DFT results

[r2SCAN ΔSCF on r2SCAN+rVV10 geometries] (110) surface of molybdenum with a 2×1 superstructure of oxygen in threefold hollows at half-monolayer coverage, C atom (bonded to 3 H and N; one of 8 alike) of intact adsorbed Hf(NMe2)4, coverage 0.89 × 10¹⁴ cm⁻² (remark: not checked against measurements; partly dissociated, with a bond stretched by over 18%; at best metastable, as a reacted form is lower): initial-state part of the C 1s shift (relative to C bonded to 3 H and N in gaseous Hf(NMe2)4, a mean over 8 such atoms, after adding the adsorbate-free surface's work function) = 1.42 eV
[r2SCAN ΔSCF on r2SCAN+rVV10 geometries] TiN(111) with a full NH adlayer extending the nitrogen sublattice, C atom (bonded to H, O and 2 C) of intact adsorbed AlMe2(OiPr), coverage 1.08 × 10¹⁴ cm⁻² (remark: not checked against measurements; an idealized termination): initial-state part of the C 1s shift (relative to C bonded to H, O and 2 C in gaseous AlMe2(OiPr), after adding the adsorbate-free surface's work function) = -1.18 eV